Computed values

| compound | symmetry | case | theory | remark | formation enthalpy [eV] |
|---|---|---|---|---|---|
| MgVF6 | R-3, No. 148 | neutral vacancy on the magnesium sublattice (v_Mg), pure-element reservoirs, 32-atom supercell | DFT-r2SCAN | doubtful: the run may have ended in a false, metastable or unconverged electronic or spin state | 7.6 |
| TiNi4Au | F-43m, No. 216 | neutral vacancy on the gold sublattice (VAu), pure-element reservoirs, 24-atom supercell | r2SCAN+rVV10 | - | 2.7 |
| ordered Hg0.75Zn0.25Se0.5Te0.5 | R3m, No. 160 | neutral mercury-on-selenium antisite defect (HgSe) (next to 1 Hg and 3 Zn), pure-element reservoirs, 32-atom supercell | DFT-HSE06 | doubtful: it includes the strain energy of another functional's geometry | 2.7 |
| Zn2Al3 | P-3m1, No. 164 | neutral zinc-on-aluminum antisite defect (ZnAl) (next to 6 Al and 6 Zn), 35-atom simulation cell, Al-rich chemical potentials | PET-MAD-S 1.6 (machine-learned potential) | - | -0.1 |
| Hg2Zn4STe5 | Cm, No. 8 | neutral mercury-on-zinc antisite defect (HgZn) (site 4 of 4), pure-element reservoirs, 36-atom supercell | DFT-r2SCAN | - | 0.9 |
| NbMo2ReS8 | Pmm2, No. 25 | neutral niobium-on-molybdenum antisite defect (NbMo) (site 1 of 2), pure-element reservoirs, 24-atom supercell | DFT-r2SCAN | doubtful: it includes the strain energy of another functional's geometry | -2.0 |
| HfZr2PtTe8 | P3m1, No. 156 | neutral vacancy on the zirconium sublattice (VZr) (site 2 of 2), pure-element reservoirs, 36-atom supercell | optB88-vdW | doubtful: it includes the strain energy of another functional's geometry | 5.1 |
| ZrNbMoIr | F-43m, No. 216 | neutral vacancy on the molybdenum sublattice (VMo), pure-element reservoirs, 32-atom supercell | DFT-HSE06 | doubtful: it includes the strain energy of another functional's geometry | 1.2 |
| HfNbNiSi2 | C2/m, No. 12 | neutral vacancy on the hafnium sublattice (VHf), pure-element reservoirs, 30-atom supercell | DFT-r2SCAN | - | 3.6 |
| Ca3Cu4Si2 | C2/m | neutral Ca vacancy (13-fold site), 27-atom cell, from the pure elements | DFT (LDA) | doubtful: it includes the strain energy of another functional's geometry | 3.2 |
| RuPtGa2 | P4/mmm | neutral Ga-on-Ru antisite, 32-atom cell, from the pure elements | DFT-PBEsol | - | 2.1 |
| Ti3CAsN | P-3m1, No. 164 | neutral vacancy on the titanium sublattice (VTi) (next to 3 C), pure-element reservoirs, 48-atom supercell | DFT-PBEsol | - | 5.3 |
| Sn2Ge3Si7 | Pm, No. 6 | neutral silicon-on-tin antisite defect (SiSn) (next to 4 Si), pure-element reservoirs, 24-atom supercell | DFT (LDA) | doubtful: it includes the strain energy of another functional's geometry | -0.1 |
| LaY2In6 | P6/mmm, No. 191 | neutral yttrium self-interstitial (Y_i), pure-element reservoirs, 27-atom supercell | DFT-HSE06 | doubtful: it includes the strain energy of another functional's geometry | 2.9 |
| Ca2Ir2InSn3 | Cm, No. 8 | neutral tin-on-calcium antisite defect (SnCa) (next to 2 In, 3 Ir and 8 Sn), pure-element reservoirs, 32-atom supercell | DFT-r2SCAN | - | 2.1 |
| TaNb5As2P4 | P1 | neutral Ta vacancy, 48-atom cell, from the pure elements | DFT-HSE06 | doubtful: it includes the strain energy of another functional's geometry | 5.1 |
| Ga3As2Sb | R3, No. 146 | neutral antimony self-interstitial (Sb_i), pure-element reservoirs, 24-atom supercell | optB88-vdW | doubtful: it includes the strain energy of another functional's geometry | 3.5 |
| Ag4Cu | I4/mmm | neutral Ag-on-Cu antisite, 25-atom cell, Cu-rich | rev-vdW-DF2 | doubtful: it includes the strain energy of another functional's geometry | -0.1 |
| Ti2WTa2C5 | R3m | neutral C vacancy (next to 3 Ti and 3 W), 40-atom cell, from the pure elements | DFT-HSE06 | doubtful: it includes the strain energy of another functional's geometry | 0.1 |
| PtAgCuAl3 | Pmm2, No. 25 | neutral vacancy on the aluminum sublattice (VAl) (site 1 of 3), pure-element reservoirs, 24-atom supercell | DFT-HSE06 | doubtful: it includes the strain energy of another functional's geometry | 2.3 |
| Pd5BiAs | P4/mmm, No. 123 | neutral arsenic-on-bismuth antisite defect (AsBi), pure-element reservoirs, 28-atom supercell | DFT-HSE06 | doubtful: it includes the strain energy of another functional's geometry | 0.6 |
| In2SnBr2I2 | P-1, No. 2 | neutral bromine self-interstitial (Br_i), pure-element reservoirs, 35-atom supercell | DFT-PBEsol | - | -0.4 |
| In3Ga4As7 | P1, No. 1 | neutral vacancy on the gallium sublattice (VGa) (site 4 of 4), pure-element reservoirs, 28-atom supercell | DFT-r2SCAN | - | 3.6 |
| HfZrCGe | P-6m2, No. 187 | neutral vacancy on the germanium sublattice (VGe) (next to 6 Zr), pure-element reservoirs, 32-atom supercell | TM | doubtful: it includes the strain energy of another functional's geometry | 2.7 |
| ceria (ceric oxide) | - | neutral vacancy on the oxygen sublattice (VO), 48-atom simulation cell, O-rich chemical potentials | DFT-r2SCAN | doubtful: it includes the strain energy of another functional's geometry | 3.7 |
| Nb6Mo5Al | C2/m | neutral Nb vacancy (next to 1 Al, 7 Mo and 6 Nb), 24-atom cell, from the pure elements | DFT-PBEsol | - | 4.2 |
| Ba2ScPbO6 | Fm-3m, No. 225 | neutral hydrogen in an interstitial position (H_i), pure-element reservoirs, 40-atom supercell | DFT-HSE06 | doubtful: it includes the strain energy of another functional's geometry | -2.8 |
| Co7Al | Fm-3m, No. 225 | neutral vacancy on the aluminum sublattice (VAl), 32-atom simulation cell, Al-rich chemical potentials | DFT-r2SCAN | - | 2.6 |
| Nb2CSSe | - | neutral vacancy on the sulfur sublattice (VS) in a sheet, pure-element reservoirs, 35-atom supercell | PET-OMAD-S (machine-learned potential) | - | 1.9 |
| WMo2S5Te | - | neutral S vacancy (site 2 of 5) in a sheet, 27-atom cell, from the pure elements | DFT-HSE06 | - | 3.2 |
| CsRbHOCl | Cm, No. 8 | neutral vacancy on the chlorine sublattice (VCl), pure-element reservoirs, 30-atom supercell | MACE-MPA-0 (machine-learned potential) | doubtful | 3.9 |
| Ag2Al | P-62m | neutral Al interstitial, 27-atom cell, Al-rich | SG4 | doubtful: it includes the strain energy of another functional's geometry | 2.9 |